TiN(111), with a full layer of NH in the places of the next N, reaction N-H* + ZrCp(NMe2)3 → N-Zr(C5H5)(NMe2)2* + HNMe2 (first ligand exchange), 0.93 nm² cell by r²SCAN+rVV10 (remark: not checked against measurements) => pre-reaction adsorption energy, negative when bound -0.96 eV, E(separated products) − E(separated reactants) -0.57 eV, reaction energy ΔE, separated reactants → adsorbed products (before desorption) 0.38 eV
ruthenium aluminide [#221], silicon atoms randomly occupying aluminum lattice sites, defect-to-lattice-site ratio 25.0:100, corresponding to 50% of the aluminum positions by DFT (PBEsol) => electronic density of states at the Fermi energy, N(EF) 0.44 states/(eV atom)
amorphous In-Ga-Zn oxide (In:Ga:Zn = 1:1:2), Zn atom (bonded to 3 O; to 4 O without the defect; 2.25 Å from the defect) at an O vacancy with one H 3.7 Å away (charge -1; as H on metal; the missing O was bonded to 2 Ga and 1 Zn; the metals nearest to the vacant site are Zn at 1.4 Å, In at 1.9 Å, Zn at 2.3 Å, Ga at 3.0 Å and Zn at 3.3 Å) by LAK on r²SCAN geometries (remark: such values missed their lab check; a learned potential made the glass; metals trap two of the electrons, and in HSE06 such forms are almost never as stable as charge +1) => C_Q (e²qQ/h) of ⁶⁷Zn 46.9 MHz
(111) surface of germanium with one Br atop every top-layer Ge atom, etch step (*Ge)2GeBr2 + H2O(g) → (*Ge)GeBr2(OH) + *GeH (H2O breaking the Ge-Ge back bond; once the site has reacted with 1 Br2), surface unit cell of 1.25 nm² by r²SCAN+rVV10 (remark: this method missed its lab check on barriers; a barrierless path may exist; a higher saddle may lie on the way; an adsorbed atom starts beneath the surface; includes the strain of a crowded layer; other bonds change too; the saddle covers only a later part of the step; the saddle covers only part of the step) => reverse activation barrier, Ea,rev 1.03 eV
InGaZnO4 [P2/m], N on O's site next to a vacancy of In, Ga and Zn ordered in rows, charge -1, spin 1/2, on the In site with 6 O at a mean 2.19 Å and the O site with 1 Ga and 3 In at a mean 2.15 Å, about C1 symmetry, nucleus: Ga with 4 O at 1.83 to 2.09 Å and 1 N at 2.00 Å, 2.0 Å from the atom with the most spin by HSE06 hybrid DFT (remark: this charge is never the stable one; the isotropic part lacks core polarization) => isotropic hyperfine parameter a(⁶⁹Ga) -76.2 MHz, dipolar hyperfine coupling T(⁶⁹Ga) (A∥ = A_iso + 2T) 2.43 MHz
bare amorphous Al2O3, one impact of a neutral 35 eV Ar atom, θ = 0°, impact point 0.1 Å from the topmost atom, O, trajectory 0.10 Å from top-level O and 1.49 Å from Al lying 0.5 Å beneath the top, T = 0 K by r²SCAN molecular dynamics (remark: one trajectory, not a mean; a learned potential made the glass) => largest depth attained by Ar along the inward normal from the uppermost host atom (negative above it) 0.56 Å, distance of closest approach between the projectile and any Al atom 1.91 Å, distance of closest approach between the projectile and any O atom 1.49 Å
SiO2/4H-SiC(11-20) stack, C vacancy (charge 0; 0.8 Å into the 4H-SiC from the interface; nearest its centre are O at 0.4 Å, Si at 1.7 Å and Si at 1.9 Å) in a stack by PBEsol on HSE06 geometries (remark: atoms' shifts narrowly missed their lab check; one small model of the interface; atoms move off their sites) => defect-induced initial-state ΔEB(O 1s) for one atom at a distance of 0.4 Å from the defect center 1.06 eV, defect-induced initial-state ΔEB(Si 2p) for one atom at a distance of 1.7 Å from the defect center 0.59 eV, defect-induced Si 2p XPS binding energy shift in the initial-state approximation, averaged over 2 atoms located 1.9 Å from the center of the defect 0.73 eV, defect-induced initial-state ΔEB(O 1s) for one atom at a distance of 2.1 Å from the defect center -1.00 eV, defect-induced initial-state ΔEB(O 1s) for one atom at a distance of 2.6 Å from the defect center 0.22 eV, defect-induced initial-state ΔEB(O 1s) for one atom at a distance of 2.7 Å from the defect center 0.14 eV
Ir(cod)Cp adsorbed on Ir(211), cod: 1,5-cyclooctadiene by optB88-vdW//rev-vdW-DF2 (remark: the same calculation in rev-vdW-DF2 missed its lab check; an adsorbate's ring lies on the surface, and has nearly left its metal) => formation energy (against Ir(cod)Cp(g)) -3.96 eV, formation energy (reference species: Ir(s), CH4(g), H2(g)) 10.36 eV